Computed values

* diamond cubic Si [Fd3̄m], yttrium in an interstitial position, charge +1, spin 1, about C3v symmetry, nucleus: Y with 10 Si at 2.56 to 2.87 Å, part of the defect and with the most spin: HSE06 (remark: hardly checked against measurements for such a metal; the ground state is unsure; the orbital term is left out, and may be large; the isotropic part lacks core polarization) isotropic HFCC of ⁸⁹Y 0.41 MHz, ⁸⁹Y uniaxial hyperfine constant (A∥ − a_iso)/2 0.65 MHz
* quartz (SiO₂) [P3₂21], substitutional yttrium on the silicon site, charge +1, spin 1, about C1 symmetry, nucleus: Y with 7 O at 1.99 to 2.74 Å, part of the defect, 3.24 Å from the atom with the most spin: r2SCAN on HSE06 geometries (remark: a lower, rearranged state exists; the isotropic part lacks core polarization) isotropic HFCC of ⁸⁹Y 3.39 MHz, ⁸⁹Y uniaxial hyperfine constant (A∥ − a_iso)/2 -0.09 MHz
* β-Si3N4 [P63/m], Y on Si's site, charge +1, spin 1, about Cs symmetry, nucleus: Y with 7 N at 2.20 to 2.91 Å, part of the defect, 4.05 Å from the atom with the most spin: r2SCAN on HSE06 geometries (remark: the isotropic part lacks core polarization) isotropic HFCC of ⁸⁹Y 0.15 MHz, ⁸⁹Y uniaxial hyperfine constant (A∥ − a_iso)/2 -0.08 MHz
* cubic Y2O3 [Ia-3], vacancy of O, charge +1, spin 1/2, about C1 symmetry, nucleus: Y with 5 O at 2.17 to 2.27 Å, 4.23 Å from the atom with the most spin: PBEsol on HSE06 geometries (remark: hardly checked against measurements for such a metal; the orbital term is left out, and may be large; the isotropic part lacks core polarization) isotropic HFCC of ⁸⁹Y -45.6 MHz, ⁸⁹Y uniaxial hyperfine constant (A∥ − a_iso)/2 -5.10 MHz
* m-HfO₂, substitutional yttrium on the hafnium site, charge 0, spin 1/2, about C1 symmetry, nucleus: Y with 7 O at 2.16 to 2.37 Å, part of the defect, 2.37 Å from the atom with the most spin: r2SCAN on HSE06 geometries (remark: a lower, rearranged state exists; the isotropic part lacks core polarization) isotropic HFCC of ⁸⁹Y 2.92 MHz, ⁸⁹Y uniaxial hyperfine constant (A∥ − a_iso)/2 -0.07 MHz
* α-Al₂O₃ [R3̄c], substitutional yttrium on the aluminum site, charge +1, spin 1/2, about C1 symmetry, nucleus: Y with 8 O at 2.06 to 3.07 Å, part of the defect, 4.19 Å from the atom with the most spin: PBEsol on HSE06 geometries (remark: the isotropic part lacks core polarization) isotropic HFCC of ⁸⁹Y -3.37 MHz, ⁸⁹Y uniaxial hyperfine constant (A∥ − a_iso)/2 -4.35 MHz